EAM (force field) gives Fe2Co2PtNi [P4/mmm] (remark: without LO-TO splitting) an ω_max(Γ) of 285 cm-1.
DFT (PBEsol) predicts that Ni2Pt3Co [P4/mmm] (remark: without LO-TO splitting) has an ω_max(Γ) of 252 cm-1.
PET-MAD-S 1.6+D3(BJ) (machine-learned potential) predicts that CuAgF4 [P21/c] (remark: without LO-TO splitting) has an ω_max(Γ) of 609 cm-1.
PET-OMat-S (machine-learned potential) predicts that WMoSi4 [Cmmm] (remark: without LO-TO splitting) has an ω_max(Γ) of 429 cm-1.
DFT (PBE) gives Ga6NbTa [C2/m] (remark: without LO-TO splitting) an ω_max(Γ) of 231 cm-1.
PET-OMAD-S+D3(BJ) (machine-learned potential) predicts that BiSbSTe2 [R3m] (remark: without LO-TO splitting) has an ω_max(Γ) of 208 cm-1.
DFT (PBEsol) predicts that AlGaAsSb [R3m] (remark: without LO-TO splitting) has an ω_max(Γ) of 323 cm-1.
MACE-MPA-0 (machine-learned potential) gives TiPdSi2 [Pmn21] (remark: without LO-TO splitting) an ω_max(Γ) of 305 cm-1.
SevenNet-l3i5 (machine-learned potential) predicts that ZnRu2Ge [P4/mmm] (remark: without LO-TO splitting) has an ω_max(Γ) of 224 cm-1.
DFT-LDA predicts that InGaSe2 [R3m] (remark: without LO-TO splitting) has an ω_max(Γ) of 271 cm-1.
EAM (force field) predicts that NiPd2Co [Pmm2] (remark: without LO-TO splitting) has an ω_max(Γ) of 256 cm-1.
SevenNet-l3i5 (machine-learned potential) predicts that Ni3Cr [P-6m2] (remark: without LO-TO splitting) has an ω_max(Γ) of 313 cm-1.